Calculated properties

tetragonal TiIrRhIn in I-4m2, +0.5% biaxial strain in the (001) plane; SCAN+rVV10; atomic volume: 15.3 A^3/atom